Computed values

[r2SCAN] GaBiGe7O18 in P-1, No. 2: elastic shear modulus = 127 GPa, Young's modulus E = 321 GPa